| Compound | Symmetry | Case | Functional | Remark | Average DOS within approximately ±0.4 eV of the Fermi level [states/eV per atom] |
|---|---|---|---|---|---|
| tetragonal Ca-Rh-Al compound CaRhAl5 | P4/mmm | Cd-on-Al substitution (12-fold site), 1 of 20 replaced | r2SCAN+SOC | - | 0.343 |
| cubic Cu3ZnTe4 (copper zinc telluride) | P-43m | - | HSE06 | - | 0.483 |
| h-ditungsten trinitride | - | - | HISS | - | 0.255 |
| CuSn2 | Fm-3m | Pb substituting for Sn, 1 in 16 | LDA | doubtful | 0.473 |